C₂₈H₂₆N₄S₄ (space group P1̄), under 3 GPa pressure by rVV10 (remark: doubtful: the cell isn't fully relaxed) -> min. optical phonon freq. at Γ (imag. as negative) 48.02 cm^-1
Ge₃SeTe₂ (space group Pmmn), +2.4% [100] uniaxial strain by r2SCAN meta-GGA -> strain energy 3.223 meV/atom, σ (uniaxial, tension positive) 1.787 GPa
MgAg₂GeSe₄ (space group Aem2) by r2SCAN meta-GGA -> ΔE_f -0.46 eV per atom
CoCu₇ (space group P6̄m2) by r2SCAN meta-GGA -> theoretical density 9.111 g/cm³, average nearest-neighbor distance 2.519 Å, length of lattice vector a 5.047 Å, unit cell dimension c 4.162 Å, average Co-site bond length (12 nearest neighbors) 2.531 Å
Mg₃S₂Te (space group P3̄m1), -1% [112̄0] uniaxial strain by r2SCAN meta-GGA -> strain energy 0.758 meV/atom, σ (uniaxial, tension positive) -1.172 GPa
Mn₂CoInN (space group P4/mmm) by MN15-L (remark: doubtful) -> total magnetic moment per atom 1.02 μB per atom
Pt₂Cu₃Al₂ (space group R3m) by PET-OMAD-S (machine-learned potential) -> bulk modulus B 160 GPa
tantalum disulphide (space group Pa3̄) by rev-vdW-DF2 -> DOS near E_F (about ±0.4 eV) 0.896 states/eV per atom, energy relative to the R3̄m phase 397.4 meV/atom